DFT results

Crystal; Symmetry; Case; Method; Remark; Result
amorphous In-Ga-Zn oxide (In:Ga:Zn = 4:2:3); -; "O atom (neighbours Ga at 2.04 Å (which has 5 O), Zn at 2.06 Å (4 O), In at 2.11 Å (4 O), In at 2.26 Å (6 O); 2.77 Å from the defect) at an O vacancy (charge +2; the missing O was bonded to 1 In, 1 Ga and 1 Zn; nearest metals In at 2.3 Å, Zn at 2.7 Å, Zn at 2.7 Å, Ga at 3.2 Å and Ga at 3.4 Å)"; r2SCAN meta-GGA; "such values missed their lab check; a learned potential made the glass; includes a lasting rearrangement of the glass"; "quadrupole coupling C_Q of ¹⁷O -3.47 MHz; field-gradient asymmetry η 0.15"
interstitial H in amorphous In-Ga-Mg-O with an In:Ga:Mg atomic ratio of 1:1:1; -; -; HSE06 (relaxed in HSE06); "a learned potential made the glass; not checked against measurements; the RPA puts such levels lower in energy"; "standard deviation over samples of the transition level (+1/-1, between each charge's most stable site, counting only the hydride at -1) 0.13 eV; standard deviation over samples of the transition level (+1/-1, between each charge's most stable site) 0.19 eV"
aqueous half-reaction [Fe(C3H4N2)(H2O)5]³⁺ + e⁻ → [Fe(C3H4N2)(H2O)5]²⁺; -; ligand, in any protonation state: pyrazole; ωB97M-V/SMD//B3LYP-D4 with 12 explicit outer waters; the method's mean absolute error on like measurements is 0.19 V; standard reduction potential vs SHE 1.08 V
corundum-type Ga2O3; -; Ni substitutional on Ga, q = -1, 2 unpaired spins; HSE06 hybrid DFT; -; "on-site force constant of Ni (softest direction) 12.9 eV/Å²; on-site force constant of Ni (intermediate direction) 15.4 eV/Å²; on-site force constant of Ni (stiffest direction) 15.4 eV/Å²"
Si(100)-(2×1), with one Br on each dimer atom; -; one impact of a neutral 75 eV Ar atom, incident along the normal, aimed at a point 0.1 Å from the highest atom, which is Br, on a line that passes 0.10 Å from Br 2.1 Å above the top and 0.70 Å from Si at the top, slab at 0 K; RPBE on r2SCAN geometries; "not checked against measurements; the slab is thin for this impact; not converged with the k-mesh; one trajectory, not a mean"; lasting energy change (of the relaxed slab and whatever left it, at rest, over the untouched slab and the free projectile) 15.34 eV
MoN; Pnma, No. 62; vacancy-mediated Au diffusion, substituting for Mo, with an Mo vacancy partner, cell setting b < c < a; PBEsol on r2SCAN geometries; "not checked against measurements; the perfect host can distort, which makes this less sure; a structure wasn't relaxed in its final electronic state"; solute-vacancy binding energy (positive if they attract) 1.03 eV
amorphous CaMgSi2O6; -; reaction Mg-O + NH3 → Mg-NH2 + H-O of one molecule with one Mg-O bond, at one 1.96 Å bond picked as typical, with the attacked Mg bonded to 4 O, and the leaving O to 1 Si, 1 Mg and 1 Ca at angles of 104° and 127° to the bond; r2SCAN+rVV10; "a learned potential made the glass; the attacked bond doesn't fully break"; "computed gap of the cell at Γ (at the transition state) 4.22 eV; computed gap of the cell at Γ (in the product) 3.80 eV"
CH3CHCH2* → CH3CCH2* + H* on the Al-terminated Ni2Al3(10-11) surface; -; -; rev-vdW-DF2; -; "C-H distance in the transition state (breaking bond) 1.93 Å; magnitude of the transition state's imaginary frequency (rigid slab) 599 cm-1; net Bader charge on the adsorbate in the transition state -1.57 e; zero-point correction to the forward barrier -0.18 eV"
GeAsSe; Pnna, No. 52; B interstitial; r2SCAN+rVV10; "the spin is unsure; a lower state may be missing; the guest may have taken a host atom's site"; unpaired electrons (charge +1) 0.0
beta-SiC; -; Co substitutional on Si, 3C polytype, charge -1, spin 2, about D2d symmetry, nucleus: Si with 4 C at 1.85 to 1.89 Å, 3.08 Å from the atom with the most spin, mean of 8 alike; PBEsol on HSE06 geometries; "not a gapped ground state in this method; the isotropic part lacks core polarization"; "isotropic ²⁹Si hyperfine coupling a -2.79 MHz; axial ²⁹Si hyperfine coupling b (A∥ = a + 2b) -0.53 MHz"
interstitial O near the SiO2/GaN interfaces on both polar faces; -; 3.0 Å into the GaN from interface 1, the Ga face, (0001), of GaN against SiO2, bonded to 4 Ga at charge +2, bonded to 3 Ga + 1 N at charge 0; HSE06 hybrid DFT; "one site in one model; includes a wider rearrangement of the stack; the defect moves or rebonds away from this site; this method missed its lab check"; "transition level above valence band of amorphous SiO2 (+1/0) 3.36 eV; transition level below conduction band of amorphous SiO2 (+1/0) 4.12 eV"
O_i in a-InGaZnO4; -; at a site where it rests at charge 0 as a peroxide ion, with O bonded to Ga at 1.94 Å, Ga at 2.32 Å, and O bonded to Ga at 1.89 Å, Zn at 2.27 Å, Zn at 2.36 Å; r2SCAN meta-GGA; "a learned potential made the glass; not checked against measurements, and a related check on crystals missed; one site in one model"; transition level above valence band (0/-2) 0.42 eV
slab model of the monoclinic HfO2 (001) surface (P21/c, free-standing, 6 cation layers); -; 2×1 cell, bare faces, 1 tantalum in place of hafnium and 1 nitrogen in place of oxygen per 53 Å² cell, dopants in the middle layers; LDA on r2SCAN+rVV10 geometries; not checked against measurements; "solution energy (taking up monoclinic TaON and giving off monoclinic HfO2) 0.572 eV per Ta; magnitude of the change on doping in the vacuum-level step 0.20 eV"
ZnO; -; Na substitutional on Zn neighboring a Si substitutional on Zn, charge +1, C1 symmetry, atom: the defect's Si, with 4 O as neighbours; r2SCAN meta-GGA; -; "single-atom (Einstein) wavenumber (stiffest axis, with all other atoms held) 653 cm-1; single-atom (Einstein) wavenumber (middle axis, with all other atoms held) 610 cm-1; single-atom (Einstein) wavenumber (softest axis, with all other atoms held) 604 cm-1"
Ge(100)-(2×1), with one OH and one H on each dimer, and every OH on the same side of the row; -; reaction O-H* + AlMe2(OiPr) → O-AlMe(OiPr)* + CH4 (first ligand exchange), 1.28 nm² cell; ωB97M-V//r2SCAN+rVV10; r2SCAN+rVV10 missed its lab check on barriers; "activation barrier (from the adsorbed state) 1.14 eV; transition-state energy (relative to the separated reactants) -0.83 eV; reverse barrier (from the adsorbed products) 1.43 eV"
alpha-Al2O3; R-3c; interstitial Ta, charge +2, spin 1/2, about Ci symmetry, nucleus: Al with 6 O at 1.80 to 2.00 Å, 2.91 Å from the atom with the most spin, mean of 2 alike; DD-PBE0 on HSE06 geometries; this charge is never the stable one; net spin on the atom (in its Voronoi cell) 0.003 electrons